| compound | case | theory | remark | core-level Hf 4f7/2 binding energy (from the vacuum level of the adsorbate-free surface, calibrated to one measured line) [eV] |
|---|---|---|---|---|
| HfO2(-111) (monoclinic, hydroxylated, 2.3 terminal OH + 2.3 bridging OH + 2.3 H2O per nm²) | surface Hf atom (bonded to 6 O, and to S of the adsorbate; 2.0 Å below the adsorbate-free surface's top heavy atom) beside intact adsorbed EtSH, θ = 0.76 nm⁻² | PBEsol ΔSCF on r2SCAN+rVV10 geometries | its lab check passed, but had no case like this; its calibration, in a metal, may not carry over; less sure for a transition metal in a compound | 20.68 |